DFT results

Sr₂HfRuO₆ (space group I4/m)
functional: DFT-PBE
remark: doubtful: the cell and its end members may not have kept one structure
energy of mixing ΔE$_{mix}$ (reference states: SrRuO$_3$ and SrHfO$_3$, both in space group I4/mcm): -4.109 meV atom⁻¹